Computed values

| Crystal | Symmetry | Case | Method | Remark | Result | experiment |
|---|---|---|---|---|---|---|
| Rb₄Li₂BiSb | #38 | uniaxially strained by -1.5% along [001] | HSE06 | without LO-TO splitting | maximum zone-center phonon frequency (no LO-TO splitting) 432 cm-1 | - |
| NiCo₃ | #47 | - | PBEsol | - | magnetic moment per atom 1.37 μB/atom | - |
| Ni₅Pd | #155 | - | PBEsol | - | magnetic moment per atom 0.60 μB/atom | - |
| Mo₂Ag₂Cu | #107 | under 12 GPa | r2SCAN | - | volume change -5.672 % | - |
| rhombohedral Bi2Te3 | R-3m | -1.2% uniaxial strain along [1-100] | rVV10 | - | minimum optical phonon frequency ω_min at the Γ point (imaginary modes negative) 37.95 cm-1 | - |
| C40 CrSi2 | P6222 | -3.6% uniaxial strain along [0001], other dimensions held | HSE06 | - | theoretical lowest direct bandgap 1.427 eV | unstrained CrSi2 (P6222): smallest direct gap 0.67 eV (optical absorption) |
| ordered Ge₀.₃₇₅Si₀.₆₂₅ | #160 | under uniaxial strain of +1.6% in the [0001] direction, other dimensions fixed | GFN1-xTB (tight binding) | - | minimum optical phonon frequency ω_min at the Γ point (imaginary modes negative) 53.04 cm-1 | - |
| KLiSnS₂ | #12 | under 2 GPa | HSE06 | - | volume per atom 24.5 Å3/atom | - |
| LiPbBr₃ | #11 | - | r2SCAN+rVV10 | - | average electron effective mass 0.62 m0 | - |
| LuBr₂I | #63 | - | PBEsol | - | minimum optical phonon frequency ω_min at the Γ point (imaginary modes negative) 34.48 cm-1; one-third of the trace of the high-frequency dielectric tensor 4.859; directionally averaged long-wavelength refractive index 2.204 | - |
| Bi2OSeCl2 | Cm | - | MACE-MPA-0+D3(BJ) (machine-learned potential) | doubtful: the result may have an error that comes from the set-up or the analysis | largest normal-mode wavenumber at the simulation cell's Brillouin-zone center 387.6 cm-1 | - |
| ordered CoS₀.₅Te₀.₅ | #115 | - | HSE06 | - | formation energy 0.02 eV/atom | - |